Simulation summary

Ni5In2Sn (Cmmm) by HSE06 => energy of mixing from Ni5In3 and Ni5Sn3 in the Cmmm structure -11.28 meV/atom